Calculated properties

IrNiCu2Al4 (space group Cmmm) by rSCAN → calculated bandgap 0.00 eV
tetragonal CoSn2 (space group I4/mcm, #140), neutral native Sn interstitial, 24-atom cell by GGA-PBE → largest host-atom relaxation distance 1.548 angstrom
C54 TiSi2 (space group Fddd), (100) surface, 3.6 Å film by DFT-LDA → work function Φ 4.12 eV [observed: TiSi2 (Fddd): work function 3.95 eV]
Laves phase KBi2, neutral K-site vacancy, 24-atom cell by r²SCAN (remark: doubtful: the k-mesh, or the interpolation on it, may be too coarse) → D(E) averaged from about 0.4 eV below to about 0.4 eV above EF 0.265 states/eV per atom
Heusler MnNi2Ge (space group Fm-3m), (110) surface, 8.2 Å film by GGA-PBEsol → D(E) averaged from about 0.2 eV below to about 0.2 eV above EF 0.669 states/eV per atom, DOS spin polarization near EF -21.05 %, maximum local spin moment 3.857 μB
massicot (PbO), Al substitutional on Pb, 1 in 16 by rVV10 → substitution energy E_sub -2.09 eV
B1 MgO(110) surface, 10.5 Å film by DFT-LDA → calculated direct band gap 2.047 eV [observed: bulk MgO (Fm-3m): band gap 7.7 eV (approximate)]
orthorhombic NaNO2(110) surface (space group Imm2, #44), 14.8 Å film by GGA-PBE → calculated bandgap 2.32 eV [observed: bulk NaNO2 (Imm2): optical gap 3.14 eV (single crystal, 298 K, approximate, optical absorption edge)]
trigonal Hf2ZrSe6 (space group P-3m1, #164) by DFT-LDA → calculated electronic gap between occupied and empty levels 0.095 eV
orthorhombic ordered Ge0.75Si0.25O2 (space group Cmmm, #65), N substitutional on O (site 3 of 3), 1 in 16 by GGA-PBE → net spin magnetisation per cell 0.999 μB, maximum local spin moment 0.560 μB
orthorhombic RbTl3Ga4Se4Te4 (space group C222, #21) by GGA-PBEsol → mean nearest-neighbour (NN) distance of rubidium for a coordination number of 10 3.481 angstrom
trigonal ordered CdSe0.5Te0.5(11-20) surface (space group P3m1, #156), 6.7 Å film by MACE-MPA-0 (machine-learned potential) → surface energy γ 0.19 J m-2
hexagonal Li7Mg (space group P-6m2, #187), neutral Li-site vacancy (site 3 of 3), 48-atom cell by r²SCAN → D(E) averaged from about 0.4 eV below to about 0.4 eV above EF 0.424 states/eV per atom
rhombohedral SnGe3Si2N8 (space group R3m, #160), neutral Ge-site vacancy, 28-atom cell by DFT-LDA → net spin magnetisation per cell 1.918 μB, maximum local spin moment 0.737 μB
rock-salt GaN (space group Fm-3m), (001) surface, 8.4 Å film by GGA-PBEsol → surface energy γ 1.06 J m-2
orthorhombic ordered PtGe0.5Si0.5 (space group Pmc2_1, #26), under +1% of biaxial strain in the (001) plane (on the ordered crystal's own axes) by GGA-PBEsol → unit-cell parameter a 3.688 angstrom, lattice parameter b 6.091 angstrom, lattice parameter c 5.609 angstrom